First-principles data

Task: estimate the r2SCAN ΔSCF result for a Ga atom (neighbours O at 1.83, 1.85 and 1.86 Å; H at 1.64 Å; nearest metal Zn at 2.83 Å; 1.64 Å from the defect) at an O vacancy holding two H (charge 0; as two H on metals; the missing O was bonded to 2 In, 1 Ga and 1 Zn; nearest metals Ga at 1.8 Å, In at 2.2 Å, In at 2.3 Å, Zn at 2.3 Å and In at 3.6 Å) in amorphous InGaZnO4 quenched at 270 K/ps (remark: not checked against measurements; a learned potential made the glass).
Answer: core-level Ga 2p binding-energy shift (relative to its element's mean in the defect-free film) 0.08 eV